According to LDA, A15 Mo3Pt in Pm-3n (at 20 GPa) has a DOS within ~0.2 eV of EF of 0.879 states/eV per atom.
At the r2SCAN level, FeCoPt2Ni2 in P-6m2 shows a DOS within ~0.2 eV of EF of 0.657 states/eV per atom, a spin polarization near the Fermi level of -56.70 % and a highest spin magnetic moment among all atomic sites of 3.235 Bohr magnetons.
At the rSCAN level, L12 TiPd3 in Pm-3m (-1.2% uniaxial strain along [111]) shows a DOS within ~0.2 eV of EF of 0.507 states/eV per atom, a mean Fermi velocity ⟨vF⟩ of 2.294 10⁵ m/s, a ΔE vs. the undeformed cell of 2.179 meV per atom and a uniaxial stress (tension positive) of -3.725 GPa.
At the BLYP level, Zn2GePbAs4 in I-42m shows a DOS within ~0.2 eV of EF of 0.088 states/eV per atom.